formula & symmetry & case & functional & surface energy [J/m2] \\
\hline
titanium(III) oxyfluoride (TiOF) & P4/mmm & (110) surface & r²SCAN+rVV10 & 1.2 \\